Computed values

When PdSe2 (No. 205) is calculated with optB86b-vdW, the electronic DOS in a window of about ±0.4 eV centered on the Fermi energy is 0.580 states/eV per atom. We ran DFT-PBE on In4AlGaN6 (No. 8) and found that its theoretical largest spacing between adjacent energy levels near the Fermi level is 0.363 eV and its theoretical HOMO-LUMO energy gap ΔE_HL is 0.363 eV.